PET-MAD-S 1.6 (machine-learned potential) predicts that ordered ScNbFeSi0.5Ge1.5 (Cm, monoclinic) (+1.5% isotropic strain within the (100) plane) has a volume of 16.1 Å³/atom.